compound  space group  functional  result
monoclinic C2H7FeO8P  P21/c, no. 14  r²SCAN+U+rVV10  CBM effective mass 20.00 m0
Mg5Pt4Zn4  I4/m  r2SCAN  5d orbital population per Pt atom (occupied states) 9.5; normalized first moment of the occupied Pt 5d projected density of states about EF -3.41 eV; 3d orbital population per Zn atom (occupied states) 10; normalized first moment of the occupied Zn 3d projected density of states about EF -7.59 eV
rhombohedral AgCrS2 (silver chromium sulfide)  R3m, no. 160  r2SCAN  hole effective mass in the ab plane 2.6 m0; hole effective mass along c 1.5 m0
tetragonal NaMnInCl6 (sodium manganese indium chloride)  P42nm, no. 102  r²SCAN+U+rVV10  E_hull 25 meV/atom; ρ 3.11 g/cm3
triclinic C16H15Br3S2  P-1, no. 2  r²SCAN+rVV10 shifted to the HSE06 gap  static refractive index n(0) 1.89; optical dielectric constant 3.59; refractive index at a wavelength of 589 nm 1.98; long-wavelength Δn 0.495; optical birefringence at 589 nm 0.625; Abbe number Vd 12
monoclinic RbBaPSe4  P21/m, no. 11  r²SCAN+rVV10  CBM effective mass 0.83 m0
monoclinic C10H6F4O4  P21/c, no. 14  r²SCAN+rVV10  linear pressure coefficient of Eg -143 meV/GPa; theoretical dE_g/d ln V 1.98 eV; theoretical derivative of the smallest direct gap with respect to ln V 1.66 eV; incompressibility K 13.8 GPa
tetragonal BiCrWO6 (bismuth chromium tungsten oxide)  P42nm, no. 102  r²SCAN+U  bulk elastic modulus 182 GPa
rhombohedral intermetallic HfMn2  R-3m, no. 166  r2SCAN  DOS at the Fermi level 0.63 per eV per atom
monoclinic Ag4SF3  P2/c, no. 13  r2SCAN  real relative permittivity (n² − k²) at 633 nm 4.3; Im(ε) at 633 nm 2.7
tetragonal intermetallic ScHf5Fe4  P4/mmm, no. 123  r2SCAN  3d orbital population per Sc atom (occupied states) 1.8; normalized first moment of the occupied Sc 3d projected density of states about EF -1.13 eV; 5d orbital population per Hf atom (occupied states) 3.1; normalized first moment of the occupied Hf 5d projected density of states about EF -2.26 eV; 3d orbital population per Fe atom (occupied states) 6.9; normalized first moment of the occupied Fe 3d projected density of states about EF -1.72 eV
α-Sc  -  r2SCAN  plasma frequency 3.12 eV; RMS Fermi velocity 3.35 ×10⁵ m/s; λ × ρ0 17.2 ×10⁻¹⁶ Ω m²; ωp,min 2.78 eV; maximum plasma frequency 3.70 eV; ρλ product along the best axis 12.1 ×10⁻¹⁶ Ω m²
triclinic C16H19NO2S  P-1, no. 2  r²SCAN+rVV10  H–N nearest-neighbor distance 1.02 angstrom; C–H nearest-neighbor distance 1.08 angstrom; NN C–C separation 1.38 angstrom; O–S nearest-neighbor distance 1.44 angstrom
orthorhombic Ca3Au4Ge4 (calcium gold germanide)  Immm, no. 71  r2SCAN  volume 21.7 Å³/atom
TiCuZn  P-62m  r2SCAN  plasma frequency 2.83 eV; RMS Fermi velocity 2.94 ×10⁵ m/s; λ × ρ0 20.0 ×10⁻¹⁶ Ω m²; ωp,min 1.80 eV; maximum plasma frequency 4.18 eV; ρλ product along the best axis 10.0 ×10⁻¹⁶ Ω m²
Pd3Pt2Ag  P4/mmm  r2SCAN  magnetization 0.15 T; Fermi-level spin polarization -13 %